DFT results

WC gives Zn2Fe3Ge in R-3m (on the lattice of Mg2Fe3Ge) a calculated band gap of 0.0 eV.

r²SCAN gives cubic Laves phase TaCr2 a bulk modulus of 260 GPa.

GGA-PBEsol predicts that MgCd3SeTe3 in R3m has a volume of 32 Å³/atom.

r²SCAN predicts that Cs3 In3 P2 in R-3m, #166 has a volume of 34 Å³/atom.

PET-OMat-S (machine-learned potential) predicts that TaNi2Pd in Pmmn has a volume of 13 Å³/atom.

PBEsol+U gives monoclinic double perovskite Sr2CrSbO6 in C2/m, #12 (up-up-down spin configuration) a magnetic moment of 0.1 μB/atom.

HISS gives C2 Cl4 N3 P1 in Cmcm, #63 (biaxially strained by -1.5% in the (010) plane) a calculated band gap of 5.5 eV.

GGA-PBEsol predicts that Mn1 O8 Sn2 Ta1 in Cmmm, #65 has a calculated band gap of 0.0 eV.

GGA-PBEsol gives B3 Mn5 in I4/mcm, #140 a bulk modulus of 284 GPa.

HSE06+D3 gives SiI3At in Pmn21 a calculated band gap of 3.3 eV.

GLLB-SC gives Cd2 Pb1 S1 Te2 in Imm2, #44 (biaxially strained by +1.5% in the (001) plane) a calculated band gap of 1.9 eV.

rVV10 predicts that Ni4 Rh1 in I4/mmm, #139 has a density of states within about 0.2 eV of the Fermi level of 1.583 states/eV per atom, a spin polarisation near the Fermi level of -61.84 %, a shear modulus (Hill average) of 93.85 GPa, a Young's modulus (Hill average) of 243.0 GPa, an elastic constant C11 of 333.6 GPa and an elastic constant C12 of 104.1 GPa.

r²SCAN gives In2 S6 Zr3 in C2/m, #12 (biaxially strained by -0.75% in the (010) plane) a longest distance from S to its first shell of neighbours of 2.603 Å and a strain normal to the (010) plane of 0.301 %.

SevenNet-l3i5 (machine-learned potential) gives Cr1 Pt3 in I4/mmm, #139 a lowest optical phonon at the zone centre (negative if imaginary) of 76.42 cm⁻¹.

GGA-PBEsol predicts that Ge4 Nb1 Ni4 W3 in Pm, #6 has a density of states within about 0.4 eV of the Fermi level of 0.481 states/eV per atom.

r²SCAN predicts that Hf2 Ir3 Mo1 Ti2 in I-4m2, #119 has a volume of 16 Å³/atom.